Computed values

pristine copper (111) substrate, surface Cu atom (bonded to 9 Cu, and to C and Co of the adsorbate; 0.1 Å above the adsorbate-free surface's top heavy atom; one of 2 alike) beside the adsorbed product of the step CCTBA → CO* + C11H10Co2O5* (CCTBA dissociates at its Co-C bond), coverage = 1.14/nm2 by r2SCAN on r2SCAN+rVV10 geometries (remark: the product may have lower forms) → initial-state Bader charge of Cu (no core hole) 0.07 e, q_Bader(Cu) with the core hole (hole charge included) 0.57 e, difference between the highest and lowest initial-state Cu 2p3/2 shifts of like atoms 0.07 eV